Computed values

AgCaAsS$_4$ (I$\bar{4}$, tetragonal) / revPBE0 / computed band gap: 3.49 eV